AlB3N4 (space group Imm2), P = 0.5 GPa by PBE+D3(BJ) -> d_max from N to its first coordination shell 1.568 Å, volume change -1.695 %
N3Nb2Ta (space group P2_1/m), uniaxial strain ∥ [001]: -1% by r²SCAN -> d_max from N to its first coordination shell 2.296 Å, strain averaged over the two transverse directions 0.388 %
B3GaN2P2 (space group Imm2), +0.8% biaxial strain parallel to (010) by PBE+D3(BJ) -> d_max from N to its first coordination shell 1.668 Å, perpendicular strain ε⊥ along the (010) normal -1.136 %
N5Sc3Y2 (space group C2/m), uniaxial strain ∥ [100]: -0.8% by GGA-PBEsol -> d_max from N to its first coordination shell 2.399 Å, strain averaged over the two transverse directions 0.165 %